DFT (r2SCAN) predicts that Rh3NiSi4 (R3) has a bulk modulus B of 233 GPa.
DFT-PBEsol predicts that perovskite yttrium orthoferrite has a bulk modulus B of 181 GPa.
DFT-PBEsol gives TaGaYBaN3 (P21/m) a bulk modulus B of 88 GPa.
DFT (r2SCAN) predicts that Mo7Se8 (P-1) has a bulk modulus B of 55 GPa.
r²SCAN+rVV10 predicts that KPdAs2 (P2/m) has a bulk modulus B of 39 GPa.
r²SCAN+U gives W3FeLi2O12 (P-1) a bulk modulus B of 99 GPa.
DFT (r2SCAN) predicts that Y3Si (Pnma) has a bulk modulus B of 58 GPa.
DFT (r2SCAN) gives ordered LiGa0.5Al0.5O2 (P2/m) a bulk modulus B of 148 GPa.